| crystal | space group | theory | remark | E_f [eV/atom] |
|---|---|---|---|---|
| Al2Ni2MgO7 | C2/c | PBE+U | - | -2.2 |
| HgSrAsBr | Pmm2 | PET-MAD-S 1.6 (machine-learned potential) | - | -1.1 |
| NbWMo2 | Pm | PET-OMAD-S (machine-learned potential) | - | -0.1 |
| Li3InH8N4 | I-4 | DFT (PBEsol) | - | -0.4 |
| NbTi4N5 | R-3m | DFT (PBEsol) | - | -1.8 |
| Ga2Ge4O11 | P-1 | PBEsol+D3(BJ) | doubtful: it includes the strain energy of another functional's geometry | -1.7 |
| Sr4AlNbO8 | C2/m | vdW-DF-cx | doubtful: it includes the strain energy of another functional's geometry | -3.3 |
| InAg7O4 | C2/m | DFT (PBEsol) | - | -0.1 |
| Al3P2As | Cc | optB86b-vdW | doubtful: it includes the strain energy of another functional's geometry | -0.6 |
| Al4In4NP7 | Cm | LAK | doubtful: it includes the strain energy of another functional's geometry | -0.5 |
| Ta2SrBa3O9 | P-3m1 | MACE-MPA-0 (machine-learned potential) | - | -3.1 |
| TiSnSr2O6 | Pmm2 | DFT (PBEsol) | - | -2.8 |
| CoCuAl2 | P4/mmm | DFT (PBE) | - | -0.4 |
| Rb2CdHfSe4 | P-6m2 | SCAN | doubtful: it includes the strain energy of another functional's geometry | -0.9 |
| Au2AgSn | Fm-3m | DFT (PBEsol) | - | -0.1 |
| Li2Ag4O3 | P-3m1 | PBE+D3(BJ) | - | -0.5 |
| Pd3Pt3Fe2 | P-4m2 | DFT (PBEsol) | doubtful: it includes the strain energy of another functional's geometry | -0.1 |
| BeTa2 | I4/mcm | LAK | doubtful: it includes the strain energy of another functional's geometry | -0.2 |
| SnPbO2S | P4/mmm | MACE-MPA-0 (machine-learned potential) | - | -1.0 |
| ZnCu5O6 | P-3m1 | DFT (PBEsol) | - | -0.6 |
| V3Zr2Ba2O12 | R-3 | vdW-DF-cx | doubtful: it includes the strain energy of another functional's geometry | -3.1 |
| InBN2 | P-6m2 | rev-vdW-DF2 | - | 1.1 |
| ordered CoNiGe0.5Si1.5 | Pm | SevenNet-l3i5 (machine-learned potential) | - | -0.5 |
| NiCu2Al3 | Fmm2 | PET-OMat-S (machine-learned potential) | - | -0.2 |
| Mo3VCs2O12 | C2 | PBE+U | - | -2.2 |
| Ba2Ag2PBi | P-6m2 | SevenNet-0 (machine-learned potential) | - | -0.7 |
| NaSb2 | C2/m | MACE-MPA-0 (machine-learned potential) | - | -0.2 |
| SnInCu | I4mm | r2SCAN+rVV10 | doubtful: it includes the strain energy of another functional's geometry | 0.1 |
| Ga3AlP2As2 | Amm2 | DFT (PBE) | - | -0.4 |
| ordered In0.25Ga0.5Sc0.25N | P3m1 | PET-MAD-S 1.6 (machine-learned potential) | - | -0.8 |
| MnZnSeTe | P3m1 | DFT (PBE) | not the ground state | -0.2 |
| Pb2Ir3La | P6/mmm | r2SCAN+rVV10 | - | 0.0 |